Calculated properties

| Formula | Symmetry | Theory | Result |
|---|---|---|---|
| Sr2SbI | R-3m | r2SCAN | c13 14.62 GPa; c33 33.51 GPa; c44 14.27 GPa; Poisson's ratio (Hill) 0.248; polycrystalline longitudinal sound velocity 3.157 km s⁻¹; transverse acoustic velocity vT in polycrystalline form 1.828 km s⁻¹ |
| Ca4BiSeSI | I-4m2 | r2SCAN | me* 0.33 mₑ |
| AgRu7 | P4/mmm | r2SCAN | D_calc 12.06 g/cm³; mean nearest-neighbour (NN) spacing 2.626 Å; a 2.693 Å; unit-cell parameter c 15.48 Å; average Ru-site bond length (12 nearest neighbors) 2.693 Å |
| BaSrCa3Te5 | Cm | r2SCAN | atomic volume 35.8 Å^3/atom |